Computed values

At the r²SCAN+D3(BJ) level, a free-standing 2D crystal of Cd₃Br₄Cl₂ (#2) (1-layer) (remark: doubtful) shows a hole mass (harmonic mean over directions) of 1.442 m_e.
According to TPSS, NaSbO2 (C2/c) has a hole mass (harmonic mean over directions) of 0.918 m_e.
At the DFT (PBE) level, ordered Ga₂Te₁.₅S₀.₅Se (#1) shows a hole mass (harmonic mean over directions) of 0.412 m_e and an energy of mixing from Ga2S2Se and Ga2Te2Se in the Cc structure of 14.70 meV/atom.
At the DFT (PBEsol) level, YScAl₃N₅ (yttrium scandium aluminum nitride) (#44) shows a hole mass (harmonic mean over directions) of 0.411 m_e.